{"formula": "ruthenium (Ru)", "sg": "Fm3̄m", "xc": "DFT-PBE", "density of states within about 0.2 eV of the Fermi level [states/eV per atom]": 1.113, "mean Fermi velocity [10⁵ m/s]": 6.639}
{"formula": "PtCo₂Al₆", "sg": "P4/mmm", "case": "under an applied pressure of 8 GPa", "xc": "DFT-PBE", "density of states within about 0.2 eV of the Fermi level [states/eV per atom]": 0.487}
{"formula": "NiMo", "sg": "P2/m", "xc": "DFT-PBEsol", "density of states within about 0.2 eV of the Fermi level [states/eV per atom]": 0.852}
{"formula": "ZrRuC", "sg": "P6̄2m", "case": "(112̄0)-plane biaxial strain: -2.4%", "xc": "BLYP", "density of states within about 0.2 eV of the Fermi level [states/eV per atom]": 0.531, "energy relative to the unstrained cell [meV/atom]": 18.38, "mean in-plane stress, positive in tension [GPa]": -9.002}
{"formula": "RuNi", "sg": "R3̄m", "xc": "DFT-PBE", "density of states within about 0.2 eV of the Fermi level [states/eV per atom]": 1.328, "mean Fermi velocity [10⁵ m/s]": 3.683, "Drude plasma energy (mean over directions) [eV]": 7.543, "Drude plasma energy (in the basal plane) [eV]": 7.928, "Drude plasma energy (along c) [eV]": 6.706, "resistivity times mean free path, ρλ (mean over directions) [10⁻¹⁶ Ω m²]": 4.592}
{"formula": "NiCuAl₂", "sg": "P4/mmm", "case": "(001)-plane biaxial strain: +2%", "xc": "DFT-PBEsol", "density of states within about 0.2 eV of the Fermi level [states/eV per atom]": 0.262}
{"formula": "Sn2GeSi", "sg": "Pmm2", "xc": "revPBE+D3(BJ)", "density of states within about 0.2 eV of the Fermi level [states/eV per atom]": 0.050}
{"formula": "SnSbCl", "sg": "P3m1", "case": "under an applied pressure of 6 GPa", "xc": "r2SCAN+D3(BJ)", "remark": "doubtful", "density of states within about 0.2 eV of the Fermi level [states/eV per atom]": 0.201}